CoTeMoO6, neutral Mo vacancy in a sheet, 36-atom cell
functional: r²SCAN
remark: not the ground state
M_tot per cell: 14 μ_B
maximum spin magnetic moment on a single atom: 2.665 μ_B

zinc telluride, silicon-on-tellurium substitution, 1 in 16
functional: GGA-PBEsol
remark: doubtful: the moment doesn't fit the electron count, so bands are partly filled on this k-mesh
M_tot per cell: 0.881 μ_B
maximum spin magnetic moment on a single atom: 0.149 μ_B

Bi₂Ge₃O₉ [P6₃/m], iridium-on-germanium substitution, 1 in 6
functional: DFT-LDA
M_tot per cell: 0.999 μ_B
maximum spin magnetic moment on a single atom: 0.531 μ_B

delafossite copper gallium oxide [R3̄m], ruthenium-on-gallium substitution, 25% Ru
functional: SCAN+rVV10
M_tot per cell: 1 μ_B

GaIn₅P₄Sb₂ [P3m1], neutral indium vacancy defect (site 3 of 5), 36-atom cell
functional: DFT-LDA
remark: doubtful
M_tot per cell: 0.000 μ_B
maximum spin magnetic moment on a single atom: 0.000 μ_B

MnMoWV [F4̄3m], neutral vanadium-on-manganese antisite defect, 32-atom cell
functional: r2SCAN+rVV10
remark: doubtful: the moment doesn't fit the electron count, so bands are partly filled on this k-mesh
M_tot per cell: 2.658 μ_B
maximum spin magnetic moment on a single atom: 1.776 μ_B

columbite titanium dioxide, rhodium-on-titanium substitution, 1 in 8
functional: r2SCAN+D3(BJ)-ATM
M_tot per cell: 1 μ_B
maximum spin magnetic moment on a single atom: 0.536 μ_B

Mg2CdZn3S6 [Cm], Br substituting for S (next to 2 Cd and 2 Zn), 1 in 12
functional: r²SCAN
remark: doubtful: the moment doesn't fit the electron count, so bands are partly filled on this k-mesh
M_tot per cell: 0.889 μ_B
maximum spin magnetic moment on a single atom: 0.093 μ_B

CdMg₃O₄ [Pmn2₁], copper-on-magnesium substitution (site 2 of 2), 1 in 12
functional: GGA-PBEsol
M_tot per cell: 1 μ_B
maximum spin magnetic moment on a single atom: 0.592 μ_B

hafnium germanate [P4/nbm], yttrium-on-hafnium substitution, 1 in 8
functional: GGA-PBEsol
M_tot per cell: 0.989 μ_B
maximum spin magnetic moment on a single atom: 0.036 μ_B

Bi₂LuO₄At [P4/mmm], magnesium-on-bismuth substitution, 1 in 8
functional: GGA-PBEsol
remark: doubtful
M_tot per cell: 0.333 μ_B
maximum spin magnetic moment on a single atom: 0.082 μ_B

SnGe₃O₈ [Pmmm], nitrogen-on-oxygen substitution (site 3 of 4), 1 in 32
functional: r²SCAN
M_tot per cell: 1 μ_B
maximum spin magnetic moment on a single atom: 0.683 μ_B

SnAt₂, aluminum-on-tin substitution in a sheet, 1 in 12
functional: GGA-PBEsol
M_tot per cell: 1 μ_B
maximum spin magnetic moment on a single atom: 0.382 μ_B

wolframite-type magnesium molybdate, rhenium-on-magnesium substitution, 1 in 4
functional: DFT-LDA
M_tot per cell: 1.069 μ_B
maximum spin magnetic moment on a single atom: 0.779 μ_B

Nb₂TiZnO₈ [P2], neutral titanium-on-niobium antisite defect (6-fold site), 24-atom cell
functional: r2SCAN+D3(BJ)-ATM
M_tot per cell: 1 μ_B
maximum spin magnetic moment on a single atom: 0.444 μ_B

Zr2VS4Te2 [Cm], neutral V-on-Zr antisite (4-fold site), 27-atom cell
functional: HISS
M_tot per cell: 5.989 μ_B
maximum spin magnetic moment on a single atom: 1.813 μ_B

K2SrCr2O8 [R-3m], neutral Sr-on-K antisite, 26-atom cell
functional: r2SCAN+rVV10
remark: doubtful: the cell's symmetry or starting geometry may have kept it from a lower structure
M_tot per cell: 1 μ_B
maximum spin magnetic moment on a single atom: 0.450 μ_B

In₂NP [P3m1], neutral indium vacancy defect (site 4 of 6), 36-atom cell
functional: WC
remark: doubtful: the moment doesn't fit the electron count, so bands are partly filled on this k-mesh
M_tot per cell: 1.585 μ_B
maximum spin magnetic moment on a single atom: 0.548 μ_B

CuBS₂ [I4̄2d], gold-on-boron substitution, 1 in 8
functional: GGA-PBEsol
remark: doubtful
M_tot per cell: 0.188 μ_B
maximum spin magnetic moment on a single atom: 0.016 μ_B

Zn₇HgS₄Te₄ [P3m1], phosphorus-on-tellurium substitution (site 4 of 4), 1 in 12
functional: HSE
remark: doubtful
M_tot per cell: 0.000 μ_B
maximum spin magnetic moment on a single atom: 0.127 μ_B

Sn₂Hf₂S₅Se₃ [Pm], neutral selenium vacancy defect (site 3 of 3), 24-atom cell
functional: r2SCAN+D3(BJ)
remark: doubtful: the moment doesn't fit the electron count, so bands are partly filled on this k-mesh
M_tot per cell: 1.333 μ_B
maximum spin magnetic moment on a single atom: 0.156 μ_B

lithium niobite [P6₃/mmc], manganese-on-lithium substitution, 1 in 8
functional: EV93
M_tot per cell: 4.001 μ_B
maximum spin magnetic moment on a single atom: 4.257 μ_B

NbAl₂KO₆ [C2/c], neutral niobium vacancy defect, 40-atom cell
functional: MS1
M_tot per cell: 5 μ_B
maximum spin magnetic moment on a single atom: 0.855 μ_B

GaRuF₆ [R3̄], neutral native fluorine interstitial, 32-atom cell
functional: r²SCAN
M_tot per cell: 3 μ_B
maximum spin magnetic moment on a single atom: 0.733 μ_B